DFT results

1. OH-terminated amorphous HfO2 (6.7 OH nm⁻²), band of the O-H stretch of weakly hydrogen-bonded OH bonded to two Hf (the higher in wavenumber of 2 such; 2 modes per cell) at the reacting site before the step O-H* + O-HfCl3* → (O)2HfCl2* + HCl (earlier: HfCl4 binds at O-H and loses Cl as HCl), 1.2 nm² cell: r²SCAN+rVV10 (remark: not checked against measurements; one small patch, and a learned potential made the glass) infrared intensity per cell for polarization perpendicular to the surface 51 km/mol
2. SrF2(111), reaction Sr(OCH3)2* → Sr vacancy + Sr(OCH3)2(g) at a top Sr atom (originally bonded to 7 F), 1.29 nm² cell: r²SCAN+rVV10 (remark: not checked against measurements) E_des(etch product) 6.44 eV
3. Ge–O bond cleavage of the Ge(GeH3)(OH)2–OGeH3 cluster (native GeOx model) by HF in water, 3 further explicit waters, etchant at 1 mol/L, associative path: ωB97M-V/C-PCM//B3LYP-D4 (remark: this method missed its lab check; the change with temperature is unreliable) log10(k_Eyring/s⁻¹) per bond at 80 °C with 1 mol/L etchant 2.6
4. gas-phase dissociative ionization e⁻ + SeH(NEt2) → Se(NEt2) + H⁺ + 2 e⁻: B2GP-PLYP-D3(BJ)//ωB97X-D3(BJ) (remark: not checked against measurements) thermochemical reaction threshold ΔE(0 K) 16.16 eV